Calculated properties

| Compound | Symmetry | Functional | Result |
|---|---|---|---|
| Sc4Pb2N | I4/mmm | DFT-r2SCAN | absorptive part of the interband relative permittivity at 3 eV 12; absorptive part of the interband relative permittivity at 5 eV 11 |
| Hf₆Si₂B | P6̄2m | DFT-r2SCAN | absorptive part of the interband relative permittivity at 0.5 eV 45; absorptive part of the interband relative permittivity at 0.75 eV 26; absorptive part of the interband relative permittivity at 1 eV 18; absorptive part of the interband relative permittivity at 1.25 eV 17; absorptive part of the interband relative permittivity at 1.5 eV 25; absorptive part of the interband relative permittivity at 2 eV 29 |
| CaPt₂Al₉ | I4₁/amd | DFT-r2SCAN | absorptive part of the interband relative permittivity at 3 eV 17; absorptive part of the interband relative permittivity at 5 eV 6.4 |
| SmSbTe | P4/nmm | r2SCAN+rVV10 | absorptive part of the interband relative permittivity at 0.5 eV 7.1; absorptive part of the interband relative permittivity at 0.75 eV 10; absorptive part of the interband relative permittivity at 1 eV 9.2; absorptive part of the interband relative permittivity at 1.25 eV 15; absorptive part of the interband relative permittivity at 1.5 eV 8.8; absorptive part of the interband relative permittivity at 2 eV 5.9 |
| TaNbAl₂ | P4/mmm | DFT-r2SCAN | absorptive part of the interband relative permittivity at 0.5 eV 95; absorptive part of the interband relative permittivity at 0.75 eV 64; absorptive part of the interband relative permittivity at 1 eV 41; absorptive part of the interband relative permittivity at 1.25 eV 28; absorptive part of the interband relative permittivity at 1.5 eV 22; absorptive part of the interband relative permittivity at 2 eV 18 |
| Cu₃Se₄ | C2/m | DFT-r2SCAN | absorptive part of the interband relative permittivity at 3 eV 6.4; absorptive part of the interband relative permittivity at 5 eV 5.9 |
| CuMn5S8 | F-43m | DFT-r2SCAN | absorptive part of the interband relative permittivity at 0.5 eV 40; absorptive part of the interband relative permittivity at 0.75 eV 9.2; absorptive part of the interband relative permittivity at 1 eV 4.8; absorptive part of the interband relative permittivity at 1.25 eV 8.1; absorptive part of the interband relative permittivity at 1.5 eV 9.8; absorptive part of the interband relative permittivity at 2 eV 9.3 |
| Mg₈Zn₃Ga₂ | Cmmm | DFT-r2SCAN | absorptive part of the interband relative permittivity at 0.5 eV 95; absorptive part of the interband relative permittivity at 0.75 eV 51; absorptive part of the interband relative permittivity at 1 eV 29; absorptive part of the interband relative permittivity at 1.25 eV 24; absorptive part of the interband relative permittivity at 1.5 eV 23; absorptive part of the interband relative permittivity at 2 eV 28 |